First-principles data

Formula	System	Theory	Remark	Energy of the transition state relative to the neutral passivated site alone [eV]	Energy of the final state relative to the neutral passivated site alone [eV]
threefold-coordinated Ge atom with one dangling bond and three Ge neighbours, near the interface between HfO2 and Ge(001)	0.6 Å into the Ge from interface 1, the upper (001) face of Ge against HfO2, total charge 0, reaction: Ge-H → H in one of that atom's back bonds	HISS	one path at one site in one model; the bonds that change differ from those named; not checked against measurements	0.74	0.53